Computed values

LaAg7Zn5 (Imm2)
functional: r²SCAN
smallest zinc–zinc separation d_min: 2.58 angstrom
nearest-neighbour Ag–Zn distance: 2.68 angstrom
smallest silver–silver separation d_min: 2.78 angstrom
nearest-neighbour La–Ag distance: 3.26 angstrom

CrFeAl2 (Fm-3m)
functional: r²SCAN
d ln M/d ln V: 1.32
modulus of hydrostatic compression: 126 GPa

Pd5HgAs (P4/mmm)
functional: r²SCAN
colour parameter L*: 82
CIELAB red-green coordinate a*: 0.00
yellowness (b*): 4
CIELAB chroma C*: 4

La2CoRuGe2 (P-4m2)
functional: r²SCAN
maximum integrated spin magnetization within an atomic sphere: 0.36 μ_B

Ni2SnGe (Pbcm), tin-119 Mössbauer spectra
functional: r²SCAN
Sn Mössbauer isomer shift with respect to CaSnO3 or SnO2: 1.86 mm/s
Mössbauer quadrupole splitting of tin: -0.69 mm/s
principal EFG component Vzz at the Sn site: 7.43 ×10²¹ V/m²
ηQ(Sn): 0.90

Eu3Mg5Si5 (Pnma)
functional: r²SCAN
PDOS(EF) of europium 5d orbitals per eV per atom of Eu: 0.21
PDOS(EF) of europium 4f orbitals per eV per atom of Eu: 0.13
PDOS(EF) of silicon 3p orbitals per eV per atom of Si: 0.095

CuCoSe4 (P2/m)
functional: r²SCAN
nearest-neighbour Cu–Se distance: 2.36 angstrom
nearest-neighbour Co–Se distance: 2.37 angstrom

Ag6NiCl12 (R-3)
functional: r2SCAN+U+rVV10
Js: 0.047 T
Fermi-level spin polarization: 34 %